DFT results

We ran HSE06 on Ce at the Li position (Ce_Li) in ferroelectric LiNbO3 (remark: further charges may be stable) and found that its ε(+4/+3) − E_v is 0.54 eV, its E_c − ε(+4/+3) is 4.59 eV, its ε(+3/+2) − E_v is 2.88 eV, its E_c − ε(+3/+2) is 2.24 eV, its ε(+2/+1) − E_v is 4.33 eV and its E_c − ε(+2/+1) is 0.80 eV.